## HfNb2Mo3 [Amm2]
HSE12s results
computed band gap: 0.00 eV

## ordered CuGaSe1.5S0.5 [C2], external pressure of 2 GPa
PET-OMat-S+D3(BJ) (machine-learned potential) results
lowest optical phonon at the zone centre (negative if imaginary): 49.82 cm⁻¹

## Ti3Pt4 [I4/mmm], at the lattice parameters of Ti3Cu4
EAM (force field) results
remark: doubtful: it relaxed to a cell whose proportions differ from the given one's by over 8%
lowest optical phonon at the zone centre (negative if imaginary): 66.71 cm⁻¹

## W2Mo [Cmmm]
r2SCAN results
volume: 15.8 Å³ per atom

## ordered MoS0.5Se0.5Te [R3m]
HISS results
computed band gap: 0.82 eV

## YSc3Ga2N6 [P2/m]
rVV10 results
formation energy: -1.24 eV per atom

## Na2NiO2 [R-3m]
PBEsol results
density of states within about 0.2 eV of the Fermi level: 0.434 states/eV per atom
spin polarisation near the Fermi level: 75.90 %
shear modulus (Hill average): 8.75 GPa
Young's modulus (Hill average): 24.43 GPa
elastic constant C11: 94.00 GPa
elastic constant C12: 61.20 GPa

## SnPt2Se6 [R-3]
r²SCAN+D3(BJ) results
formation energy: -0.47 eV per atom

## ordered Mg0.75Zn0.25O [P-6m2], +1.5% (0001) biaxial strain
rigid-ion Morse (force field) results
volume: 11.4 Å³ per atom

## Al2GaSb3 [R3]
PBEsol results
formation energy: -0.11 eV per atom

## AcScTeO6 [P312]
HSE06 results
lattice constant a: 5.361 Å
lattice constant c: 5.304 Å
density: 6.233 g/cm³
mean distance to the nearest neighbour: 2.011 Å
shortest distance from Ac to its first shell of neighbours: 2.543 Å
longest distance from Ac to its first shell of neighbours: 2.543 Å

## Ba2Sb2O5 [P21/c]
MACE-MPA-0+D3(BJ) (machine-learned potential) results
elastic Debye temperature: 272.4 K

## ZnGa3Y4 [Imm2]
vdW-DF2 results
density of states within about 0.2 eV of the Fermi level: 0.777 states/eV per atom

## ordered Na0.5Cs0.5LaTe2 [P2/m]
PBEsol results
formation energy: -1.37 eV per atom

## SnAs [P63/mmc]
MS1 results
volume: 24.0 Å³ per atom

## AgAu4Sn [F-43m]
MACE-MPA-0 (machine-learned potential) results
bulk modulus: 92 GPa